Relaxed structures from a DFT study of Tc on Ga's site in InGaZnO4 (P2/m); Ga and Zn ordered in rows

They can include metastable forms, forms that only their symmetry keeps from distorting, and reference structures, such as a clean host or a free molecule. Many lattices were held, and may come from another functional. Learned potentials proposed many of the starting structures, and made any amorphous part.

A supercell with the defect (23 Ga, 24 In, 96 O, 1 Tc and 24 Zn atoms, charge +1, net moment 1 μB), relaxed in HSE06:
168
Lattice="-6.6269 -7.6318 8.5523 -6.6422 7.5823 -8.6074 -3.3892 -9.5682 -8.6349" pbc="T T T"
O -9.939 -1.963 -14.882
O -13.343 -5.802 -12.831
O -6.708 -5.78 -12.801
O -8.354 -2.932 -12.791
O -9.999 -5.779 -12.681
O -11.643 -2.92 -12.69
O -10.018 -0.072 -12.75
O -8.317 2.805 -12.667
In -11.677 -4.846 -11.689
In -8.355 -4.836 -11.666
In -6.688 -1.96 -11.66
In -10.011 -1.985 -11.636
In -8.338 0.897 -11.641
O -11.713 -6.765 -10.696
O -6.706 -3.886 -10.669
O -8.36 -1.031 -10.664
O -8.35 -6.742 -10.556
O -10.011 -3.889 -10.557
Ga -13.362 -9.615 -8.655
Zn -11.674 -6.741 -8.715
Zn -5.058 -6.705 -8.748
Zn -6.688 -3.861 -8.685
Zn -8.336 -1.009 -8.675
Ga -6.712 -9.586 -8.625
Ga -8.369 -6.732 -8.619
Ga -10.019 -3.884 -8.612
Ga -5.035 -1.001 -8.599
Ga -6.678 1.852 -8.593
Ga -8.32 4.703 -8.598
O -13.404 -7.73 -8.418
O -6.743 -7.699 -8.384
O -8.403 -4.853 -8.417
O -10.056 -2.001 -8.427
O -6.712 3.734 -8.392
O -9.967 -7.656 -8.317
O -11.62 -4.807 -8.321
O -4.98 -4.796 -8.261
O -6.628 -1.928 -8.297
O -8.277 0.93 -8.3
O -13.366 -9.627 -6.477
O -6.74 -9.602 -6.451
O -15.066 -6.787 -6.512
O -8.399 -6.736 -6.458
O -10.041 -3.89 -6.464
O -11.686 -1.043 -6.467
O -9.95 -9.55 -6.371
O -11.605 -6.695 -6.365
O -3.398 -3.854 -6.426
O -13.25 -3.848 -6.367
O -5.053 -1.012 -6.435
O -6.699 1.836 -6.434
O -8.34 4.678 -6.428
O -4.959 -6.648 -6.295
O -6.626 -3.802 -6.333
O -8.267 -0.96 -6.343
O -9.909 1.887 -6.343
O -4.918 4.746 -6.306
Ga -14.913 -10.6 -6.162
Ga -8.345 -10.527 -6.165
Ga -9.994 -7.669 -6.162
Tc -3.401 -7.684 -6.169
Ga -11.636 -4.813 -6.16
Zn -5.083 -10.567 -6.052
Zn -11.653 -10.549 -6.098
Zn -13.287 -7.702 -6.093
Zn -6.737 -7.679 -6.059
Zn -8.339 -4.801 -6.062
Ga -5.011 -4.718 -6.11
Zn -9.978 -1.954 -6.07
Ga -6.656 -1.92 -6.128
Ga -8.298 0.918 -6.135
Zn -3.346 -1.912 -6.041
Zn -4.994 0.921 -6.042
Zn -6.638 3.761 -6.03
O -8.351 -10.524 -4.223
O -10.001 -7.674 -4.224
O -11.647 -4.817 -4.22
O -5.015 -4.79 -4.187
O -13.295 -1.972 -4.229
O -6.66 -1.935 -4.189
O -8.305 0.91 -4.192
O -9.992 -13.375 -4.131
O -11.642 -10.523 -4.114
O -13.306 -7.669 -4.12
O -6.65 -7.643 -4.088
O -8.304 -4.791 -4.082
O -9.947 -1.941 -4.087
O -3.324 -1.916 -4.056
O -11.593 0.911 -4.103
O -4.968 0.935 -4.054
In -11.668 -12.444 -3.136
In -8.352 -12.428 -3.123
In -10.001 -9.578 -3.099
In -6.685 -9.567 -3.085
In -11.651 -6.724 -3.105
In -8.336 -6.71 -3.09
In -13.296 -3.87 -3.101
In -9.98 -3.856 -3.084
In -6.667 -3.838 -3.067
In -3.344 -3.829 -3.051
In -11.624 -1.007 -3.115
In -8.311 -0.99 -3.068
In -4.994 -0.979 -3.053
In -1.677 -0.969 -3.07
In -9.954 1.858 -3.094
In -6.639 1.871 -3.054
In -3.323 1.882 -3.064
In -5.027 -6.695 -3.035
O -11.684 -14.37 -2.144
O -6.715 -11.491 -2.096
O -8.358 -8.629 -2.096
O -10.009 -5.775 -2.095
O -3.374 -5.743 -2.055
O -11.656 -2.911 -2.091
O -5.02 -2.895 -2.06
O -6.668 -0.044 -2.057
O -8.366 -14.346 -2.004
O -10.004 -11.496 -1.985
O -11.654 -8.626 -1.991
O -13.299 -5.772 -1.986
O -6.673 -5.746 -1.952
O -8.316 -2.892 -1.954
O -9.975 -0.038 -1.953
O -5.03 -8.612 -1.946
O -1.674 -2.862 -1.929
O -3.31 -0.012 -1.923
Ga -8.356 -14.338 -0.101
Ga -10.013 -11.49 -0.05
Zn -6.681 -11.471 -0.112
Zn -8.334 -8.618 -0.111
Zn -9.981 -5.762 -0.112
Zn -3.342 -5.733 -0.069
Zn -11.625 -2.908 -0.109
Zn -4.989 -2.877 -0.077
Zn -6.638 -0.026 -0.074
Ga -5.029 -8.614 -0.004
Ga -6.675 -5.753 -0.011
Ga -8.323 -2.899 -0.016
O -8.403 -12.47 0.181
O -10.052 -9.612 0.153
O -11.696 -6.753 0.157
O -5.063 -6.727 0.185
O -6.708 -3.869 0.192
O -8.364 -1.015 0.19
O -1.703 -0.988 0.249
O -9.969 -15.278 0.276
O -6.63 -9.538 0.289
O -8.274 -6.68 0.285
O -9.92 -3.824 0.284
O -3.28 -3.792 0.314
O -11.583 -0.959 0.325
O -4.921 -0.936 0.315
O -6.692 -5.767 2.143
O -8.342 -2.912 2.146
O -8.257 -8.574 2.24
O -9.905 -5.725 2.241
O -4.912 -2.836 2.268
Ga -6.645 -9.545 2.436
Ga -8.292 -6.694 2.427
Ga -9.929 -3.852 2.443
Zn -8.321 -12.376 2.519
Zn -4.984 -6.686 2.518
Zn -6.631 -3.828 2.516
Ga -3.306 -3.817 2.468
O -8.303 -6.698 4.372
In -6.634 -5.735 5.462
O -6.657 -7.643 6.484
Zn -6.629 -7.66 8.428
